Compound	System	Method	Remark	Harmonic frequency ω [cm^-1]
α-cristobalite SiO$_2$(101) slab bearing 4.9 single silanols (≡Si-OH) per square nanometer of surface	band of the bend of OH bonded to Si (mixed with the Si-O stretch of OH bonded to Si; motion of the slab's own bonds; the higher in wavenumber of 2 such; one mode per cell) at the reacting site after the step O-SiMe3* + [AlMe2(OiPr)]2 → O-Al2Me3(OiPr)2* + SiMe4 (earlier: SiMe3(NMe2) binds at O-H and loses NMe2 as HNMe2), supercell cross-section 1.6 nm²	rev-vdW-DF2	such values missed their lab check in r2SCAN+rVV10; the product may have lower forms	950